Calculated properties

r2SCAN gives TiRuO₄ (P2₁/c, no. 14) a volume of 10 Å³/atom.

PBEsol predicts that ordered InP₀.₂₅As₀.₇₅(11-20) surface (R-3m, no. 166) (7.9 Å film) has a density of states within about 0.2 eV of the Fermi level of 0.432 states/eV per atom.

HSE06 gives a neutral vacancy on the iridium sublattice in LaIrIn₄ (Pmma, no. 51) (24-atom cell) (remark: doubtful: the average over energy may be far from the value at the Fermi level itself, and can even change the other way) a density of states within about 0.4 eV of the Fermi level of 0.325 states/eV per atom.

TPSS predicts that the (001) surface of MgB4 (Pnma) (11.1 Å film) (remark: doubtful: it includes the strain energy of another functional's geometry) has a surface energy of 2.3 J/m2.

PET-OMAD-S (machine-learned potential) predicts that Ti₂GaGe₃ (Amm2, no. 38) has a volume of 16 Å³/atom.

r²SCAN+D3(BJ) predicts that zinc substituting for indium in KInO₂ (R-3m, no. 166) (1 in 7) has a net spin moment of the cell of 1 μB and a largest spin moment on one atom of 0.138 μB.

r2SCAN predicts that ordered AlP₀.₄As₀.₆ (Imm2, no. 44) has a computed band gap of 1.7 eV.

WC predicts that LaCuO3 (Pbcm) (remark: doubtful: it includes the strain energy of another functional's geometry) has a formation energy of -2.1 eV/atom.

LDA predicts that BeCdSeTe (P3m1, no. 156) has a computed band gap of 1.1 eV.

MACE-MPA-0+D3(BJ) (machine-learned potential) predicts that Sn₃S₄Se₂ (P3m1, no. 156) has a bulk modulus of 35 GPa.

HISS+SOC gives the (100) surface of Ba4PBiO (I4mm) (5.1 Å film) an electron affinity of 1.2 eV.

HISS predicts that Ta₂W₂S₇Se (Cm, no. 8) (remark: doubtful) has a computed smallest direct gap of 0.624 eV.